{"compound": "TaNbW4Mo10", "space_group": "P4/mmm", "method": "AM05", "remark": "doubtful: it includes the strain energy of another functional's geometry", "mixing energy relative to NbW2Mo5 and TaW2Mo5 in the I4/mmm structure [meV per atom]": -0.207}